Calculated properties

r2SCAN+rVV10 run on bare W(110), tetrakis(dimethylamido)hafnium adsorbed on a full inhibitor layer of (dimethylamino)dimethyl(octyl)silane (bound by SiMe2(nOct)(NMe2) → SiC11H26N* + CH3*; 1.3 per nm²), less one molecule per cell,, 1.48 nm² cell finished: shortest distance from the molecule's H to the surface's W = 2.40 Å, height of the precursor's Hf above the undisturbed layer's top heavy atom = 1.5 Å, net Bader charge of the adsorbed molecule = -0.02 e